Simulation summary

crystal  space group  system  method  remark  result
NiPdGeSi  -  slab model of the (010) surface, thickness ≈ 12 Å, indices referred to the ordered cell, V substituted for the outermost Ge  r²SCAN  -  DOS within ~0.2 eV of E_F 0.470 states/eV per atom; electron spin polarization in an energy window around E_F 21.80 %; maximum local spin moment 2.339 Bohr magnetons
cubic WTl2Cl6  Fm-3m  (111) surface, 17.4 Å thick film  PBE  -  DOS within ~0.2 eV of E_F 1.250 states/eV per atom
tellurium  -  slab model of the (001) surface, ~10 Å thick, outermost Te replaced by S  PBE  doubtful  DOS within ~0.2 eV of E_F 1.033 states/eV per atom
orthorhombic WHfO4  Cmmm  (010) surface, 13.9 Å thick film  r²SCAN  -  DOS within ~0.2 eV of E_F 0.589 states/eV per atom
rhombohedral InAg2  R3m  (11-20) surface, 7.6 Å thick film  r²SCAN  doubtful  DOS within ~0.2 eV of E_F 0.275 states/eV per atom
Zr  -  (111) film, about 10 Å thick, with Ti for the outermost Zr  PBEsol  -  DOS within ~0.2 eV of E_F 1.606 states/eV per atom; electron spin polarization in an energy window around E_F 21.18 %; maximum local spin moment 0.560 Bohr magnetons
monoclinic ReWS4  Cm  -  PBE+D3(BJ)  -  DOS within ~0.2 eV of E_F 0.426 states/eV per atom
NiAgIn  P3m1  (11-20) surface, 8.9 Å film  PBEsol  -  DOS within ~0.2 eV of E_F 0.517 states/eV per atom